compound; symmetry; system; functional; calculated direct band gap [eV]
InAl₂Sb₃; P1; +3% uniaxial strain along [001]; r²SCAN0; 2.232